Simulation summary

compound  case  method  Wiberg bond order from Fe to the ligand's alcohol O  Fe–O(carboxy) WBI  minimum iron–water Wiberg bond index  max Wiberg BO for Fe–aqua bonds
[Fe(C₆H₆O₇)(H₂O)₄]+ in aqueous media  octahedral, sextet, ligand bound by 1 alcohol O and 1 carboxyl O, protonated at carboxyl O ×2; ligand, in any protonation state: citrate  ωB97M-V/SMD//B3LYP-D4 with no outer waters  0.62  0.32  0.18  0.22